Computed values

adsorbed SiHOCH(CH3)2 on Si–Ti-terminated C54-TiSi2(131) (lattice constants ordered a < b < c)
functional: rev-vdW-DF2
shortest interfacial O–Ti bond, adsorbate O to surface Ti: 2.04 angstrom
minimum Si-Si bond length between adsorbate and surface: 2.37 angstrom
shortest interfacial Si–Ti bond, adsorbate Si to surface Ti: 2.83 angstrom
d(C–C) in the adsorbate: 1.52 angstrom
intramolecular C–O bond length of the adsorbed species: 1.46 angstrom
intramolecular O–Si bond length of the adsorbed species: 1.82 angstrom

MoO2Cl2 adsorbed on TiN(111), with a full layer of F in the places of the next N, coverage 1.08 per nm², intact
functional: r2SCAN+rVV10
remark: partly dissociated, with a bond stretched by over 18%; an idealized termination; at best metastable, as a reacted form is lower in r2SCAN+rVV10; a bond of the surface opens
closest bonding distance of adsorbate O to surface Ti: 1.97 angstrom
closest bonding distance of adsorbate Mo to surface F: 2.10 angstrom
largest Mo-O bond length change, adsorbed minus free molecule: 0.329 angstrom
largest Mo-Cl bond length change, adsorbed minus free molecule: 0.035 angstrom